Simulation summary

Q: What does HSE06 give for an Al-for-Si substitution paired with a vanadium-for-Si substitution in 4H-SiC (4H polytype, charge -1, spin 1/2, on the hexagonal site of Si and the quasi-cubic site of Si, about Cs symmetry, nucleus: Si with 4 C at 1.86 to 1.89 Å, 3.1 Å from the atom with the most spin, mean of 4 alike) (remark: the isotropic part lacks core polarization)?
A: The Fermi-contact hyperfine coupling a for silicon-29 is -26.2 MHz and the anisotropic ²⁹Si hyperfine constant b (A∥ = a + 2b) is -1.56 MHz.

Task: estimate the PBE0-D3(BJ)/SMD//B3LYP-D4 result for the aqueous cleavage of the Si-O bond of SiF<sub>2</sub>-O in the ring SiF<sub>2</sub>O(SiH<sub>2</sub>O) (a cluster model of strained SiO<sub>2</sub>) by HF with H<sub>3</sub>O⁺ (3 additional explicit water molecules, 1 M preassociated etchant, associative pathway) (remark: this method missed its lab check).
Answer: Gibbs energy change ΔG for forming the prereaction complex from the separated reactants at 25 °C 30.1 kJ mol⁻¹, relative Gibbs energy of the intermediate adduct (25 °C, separated reactants taken as zero) -34.9 kJ mol⁻¹ and ΔG(separated reactants → product complex) at 25 °C -94.4 kJ mol⁻¹

Q: What does r2SCAN+rVV10 give for lithium and niobium co-doped GaN, hexagonal BN-like polymorph with planarity enforced, 16.7% and 16.7% of cation sites respectively (cell and ions relaxed to zero stress, single Ga<sub>32</sub>Li<sub>8</sub>Nb<sub>8</sub>N<sub>48</sub> SQS cell) (remark: not checked against measurements)?
A: The cell parameter a is 3.375 Å and the lattice constant c is 4.596 Å.

Q: What does r2SCAN+rVV10 on rescaled rev-vdW-DF2 geometries give for a single substitutional H impurity in the surface plane of Rh(100) (H in a side position in the vacancy, including vacancy formation) (remark: the same calculation in rev-vdW-DF2 missed its lab check on pure metals; metastable, as the impurity lies lower away from the site)?
A: The substitution energy of H for Rh, H from gaseous ½ H<sub>2</sub>, Rh returned to solid Rh is 0.47 eV and the energy of segregation from the corresponding site 3.7 Å deep to this site (negative if favorable) is -1.36 eV.